Simulation summary

## Ba4Cu3TiO9 (Pm-3n)
r²SCAN shifted to the HSE06 gap results
direct absorption edge (α = 10 μm⁻¹): 2.98 eV
α_direct at λ = 589 nm: 0.00 per μm
ideal solar cell efficiency η (thickness L = 0.5 μm, direct absorption): 4.8 %

## Cs2LiBiF6 (Fm-3m)
r²SCAN shifted to the HSE06 gap+SOC results
direct absorption edge (α = 10 μm⁻¹): 5.52 eV
α_direct at λ = 589 nm: 0.00 per μm
ideal solar cell efficiency η (thickness L = 0.5 μm, direct absorption): 0.0 %

## Ca3In2Si3O12 garnet
r²SCAN shifted to the HSE06 gap results
direct absorption edge (α = 10 μm⁻¹): 6.89 eV
α_direct at λ = 589 nm: 0.00 per μm
ideal solar cell efficiency η (thickness L = 0.5 μm, direct absorption): 0.0 %

## Cs2NaVCl6 (Fm-3m)
r²SCAN+U+rVV10 shifted to the HSE06 gap results
direct absorption edge (α = 10 μm⁻¹): 4.54 eV
α_direct at λ = 589 nm: 0.00 per μm
ideal solar cell efficiency η (thickness L = 0.5 μm, direct absorption): 1.1 %